We ran r2SCAN+rVV10 on one tin atom on an unsupported 1T-phase SnS₂ monolayer with one sulfur vacancy on the upper side (remark: not checked against measurements) and found that its Ea for penetration of the sheet from above, from the landing site is 2.41 eV and its energy barrier for penetration through the sheet from below, measured from the landing site is 2.32 eV.
When one chromium atom on an unsupported 1H-WS₂ monolayer with two neighbouring columns of sulfur removed is calculated with rev-vdW-DF2 on r2SCAN+rVV10 geometries (remark: not checked against measurements; a lower path may be missing; assumes that the spin changes freely), the cross-layer diffusion barrier starting at the landing site is 1.70 eV.
When single Sn adatom on a free-standing pristine 1T-HfS₂ monolayer is calculated with r2SCAN+rVV10 (remark: not checked against measurements; assumes that the spin changes freely), the cross-layer diffusion barrier starting at the landing site is 4.34 eV.
We ran rev-vdW-DF2 on r2SCAN+rVV10 geometries on one Fe atom on substrate-free monolayer 1H-MoS₂ with an isolated O_S point defect in the top S sublayer (remark: not checked against measurements) and found that its Ea for penetration of the sheet from above, from the landing site is 2.54 eV and its energy barrier for penetration through the sheet from below, measured from the landing site is 2.74 eV.
When single Au atom on freestanding monolayer 1H-TaS₂ with a V_Ta defect is calculated with RPBE on rev-vdW-DF2 geometries (remark: not checked against measurements; a trap on the path costs more to leave; leaving the opening costs more), the cross-layer diffusion barrier starting at the landing site is 0.41 eV.
When single K atom on free-standing monolayer 1H-WSe₂ with a V_WSe3 vacancy complex (one W and three neighbouring Se, cut from the upper face) is calculated with rev-vdW-DF2 on r2SCAN+rVV10 geometries (remark: not checked against measurements), the Ea for penetration of the sheet from above, from the landing site is 2.39 eV and the energy barrier for penetration through the sheet from below, measured from the landing site is 2.36 eV.
When one Mo atom on substrate-free monolayer 1H-MoTe₂ with an isolated O_Te point defect in the top Te sublayer is calculated with r2SCAN+rVV10 (remark: not checked against measurements; a trap on the path costs more to leave; from below, a trap on the path costs more to leave), the Ea for penetration of the sheet from above, from the landing site is 1.50 eV and the energy barrier for penetration through the sheet from below, measured from the landing site is 0.81 eV.
When one Mo atom on substrate-free monolayer 1H-WS₂ with an isolated O_S point defect in the top S sublayer is calculated with rev-vdW-DF2 on r2SCAN+rVV10 geometries (remark: not checked against measurements; from below, a trap on the path costs more to leave; assumes that the spin changes freely), the Ea for penetration of the sheet from above, from the landing site is 2.87 eV and the energy barrier for penetration through the sheet from below, measured from the landing site is 2.43 eV.
We ran RPBE on r2SCAN+rVV10 geometries on single Ti atom on free-standing ML 1H-MoS₂ with one empty S column (remark: not checked against measurements) and found that its cross-layer diffusion barrier starting at the landing site is 3.79 eV.
When one Li atom on free-standing monolayer 1H-MoTe2 with one Mo vacancy is calculated with HSE06+rVV10 on r2SCAN+rVV10 geometries (remark: not checked against measurements; a trap on the path costs more to leave; assumes that the spin changes freely; leaving the opening costs more), the cross-layer diffusion barrier starting at the landing site is 0.43 eV.
We ran HSE06+rVV10 on r2SCAN+rVV10 geometries on one Ag atom on free-standing graphene with a divacancy (remark: not checked against measurements; a trap on the path costs more to leave; leaving the opening costs more) and found that its cross-layer diffusion barrier starting at the landing site is 0.32 eV.
When one Au adatom on free-standing monolayer 1H-MoS₂ with a 21.8° pentagon-heptagon tilt boundary containing Mo-Mo bonds is calculated with r2SCAN+rVV10 (remark: not checked against measurements), the cross-layer diffusion barrier starting at the landing site is 2.06 eV.
When one Al atom on free-standing pristine graphene, at 6% biaxial tension is calculated with HSE06+rVV10 on r2SCAN+rVV10 geometries (remark: not checked against measurements), the cross-layer diffusion barrier starting at the landing site is 5.63 eV.
When one Pt atom on free-standing pristine monolayer 1T-ZrS2 is calculated with rev-vdW-DF2 on r2SCAN+rVV10 geometries (remark: not checked against measurements; may not be converged), the cross-layer diffusion barrier starting at the landing site is 2.09 eV.
When Cr adatom on a free-standing 1T-PtS₂ monolayer with a nearest-neighbour S divacancy across the layer, one vacancy in the top and one in the bottom face is calculated with RPBE on r2SCAN+rVV10 geometries (remark: not checked against measurements; may not be converged; the empty opening is metastable; a trap on the path costs more to leave; the highest hop lies on one face, not in the crossing; leaving the opening costs more), the cross-layer diffusion barrier starting at the landing site is 0.28 eV.
When one Cr atom on free-standing pristine monolayer h-BN is calculated with r2SCAN+rVV10 (remark: not checked against measurements; assumes that the spin changes freely), the cross-layer diffusion barrier starting at the landing site is 6.04 eV.
We ran r2SCAN+rVV10 on In adatom on a free-standing 1T-ZrS₂ monolayer with a nearest-neighbour S divacancy across the layer, one vacancy in the top and one in the bottom face (remark: not checked against measurements; the empty opening is metastable; assumes that the spin changes freely) and found that its cross-layer diffusion barrier starting at the landing site is 1.40 eV.
When an Cu adatom on a free-standing 1H-MoS₂ monolayer with a single top-side S vacancy, biaxially stretched by 6% is calculated with HSE06+rVV10 on r2SCAN+rVV10 geometries (remark: not checked against measurements; from below, a trap on the path costs more to leave), the Ea for penetration of the sheet from above, from the landing site is 0.51 eV and the energy barrier for penetration through the sheet from below, measured from the landing site is 0.05 eV.
When single Li adatom on a free-standing pristine 1T-SnS₂ monolayer is calculated with RPBE on r2SCAN+rVV10 geometries (remark: not checked against measurements), the cross-layer diffusion barrier starting at the landing site is 2.60 eV.
We ran RPBE on r2SCAN+rVV10 geometries on one W atom on free-standing monolayer h-BN with a four-atom hole (one N and its three neighbours) whose 6 rim atoms are replaced by O (remark: not checked against measurements; assumes that the spin changes freely) and found that its cross-layer diffusion barrier starting at the landing site is 1.67 eV.
We ran HSE06+rVV10 on r2SCAN+rVV10 geometries on Ir single atom on suspended monolayer h-BN containing a four-atom vacancy cluster (B + 3 nearest neighbours) (remark: not checked against measurements; leaving the opening costs more; this method shows no barrier at that structure) and found that its cross-layer diffusion barrier starting at the landing site is -0.01 eV.
We ran HSE06+rVV10 on r2SCAN+rVV10 geometries on single Ni atom on suspended single-layer 1H-MoTe₂ with one V_Te in the top face (remark: not checked against measurements) and found that its Ea for penetration of the sheet from above, from the landing site is 0.87 eV and its energy barrier for penetration through the sheet from below, measured from the landing site is 0.06 eV.
We ran rev-vdW-DF2 on r2SCAN+rVV10 geometries on single Sb atom on suspended single-layer 1H-MoTe₂ with one V_Te in the top face (remark: not checked against measurements) and found that its Ea for penetration of the sheet from above, from the landing site is 5.36 eV and its energy barrier for penetration through the sheet from below, measured from the landing site is 1.44 eV.
We ran rev-vdW-DF2 on r2SCAN+rVV10 geometries on one Pd adatom on free-standing monolayer 1H-MoS₂ with a 21.8° pentagon-heptagon tilt boundary containing Mo-Mo bonds (remark: not checked against measurements) and found that its cross-layer diffusion barrier starting at the landing site is 2.09 eV.